Computed values

[PET-MAD-S 1.6 (machine-learned potential)] CdCsF6Sc (No. 149): isotropic shear modulus μ (Hill approximation) = 10.20 GPa, Young's modulus (Voigt–Reuss–Hill average) = 27.58 GPa, C11 = 58.31 GPa, C12 = 38.56 GPa, C13 = 19.41 GPa, C33 = 32.10 GPa
[MACE-MPA-0+D3(BJ) (machine-learned potential)] gallium vanadate (No. 82): isotropic shear modulus μ (Hill approximation) = 7.53 GPa, Young's modulus (Voigt–Reuss–Hill average) = 18.69 GPa, C11 = 31.32 GPa, C12 = -9.77 GPa, C13 = 9.64 GPa, C33 = 38.71 GPa
[GGA-PBEsol] Cs2LiInI4 (P2/m): isotropic shear modulus μ (Hill approximation) = 5.55 GPa, Young's modulus (Voigt–Reuss–Hill average) = 14.68 GPa, Poisson's ratio (Hill) = 0.323, longitudinal sound velocity vl (polycrystalline) = 2.225 km/s, shear sound speed (polycrystalline) = 1.137 km/s
[PET-OMAD-S (machine-learned potential)] CsCl-type RuSc: isotropic shear modulus μ (Hill approximation) = 48.81 GPa, Young's modulus (Voigt–Reuss–Hill average) = 131.3 GPa, C11 = 227.2 GPa, C12 = 98.07 GPa, C44 = 40.43 GPa, Poisson's ratio (Hill) = 0.345 [expt.: Young's modulus 155 GPa (B2)]
[PET-OMat-S (machine-learned potential)] Zn8S6SeTe (R3m): isotropic shear modulus μ (Hill approximation) = 29.54 GPa, Young's modulus (Voigt–Reuss–Hill average) = 76.41 GPa, C11 = 105.7 GPa, C12 = 39.26 GPa, C13 = 36.00 GPa, C33 = 120.9 GPa
[PET-MAD-S 1.6 (machine-learned potential)] BaCu2S3SeSi (No. 1): isotropic shear modulus μ (Hill approximation) = 19.35 GPa, Young's modulus (Voigt–Reuss–Hill average) = 49.93 GPa, Poisson's ratio (Hill) = 0.290, longitudinal sound velocity vl (polycrystalline) = 3.940 km/s, shear sound speed (polycrystalline) = 2.143 km/s, Debye temperature ΘD from the average sound velocity = 250.1 K
[PET-OMat-S (machine-learned potential)] Ag2Mg2In2TeSe5 (P1): isotropic shear modulus μ (Hill approximation) = 13.08 GPa, Young's modulus (Voigt–Reuss–Hill average) = 35.50 GPa, Poisson's ratio (Hill) = 0.357, longitudinal sound velocity vl (polycrystalline) = 3.508 km/s, shear sound speed (polycrystalline) = 1.653 km/s, Debye temperature ΘD from the average sound velocity = 179.5 K
[MACE-MPA-0 (machine-learned potential)] CaNiRuSi2 (No. 119): isotropic shear modulus μ (Hill approximation) = 56.43 GPa, Young's modulus (Voigt–Reuss–Hill average) = 144.2 GPa, C11 = 180.9 GPa, C12 = 69.22 GPa, C13 = 78.14 GPa, C33 = 162.3 GPa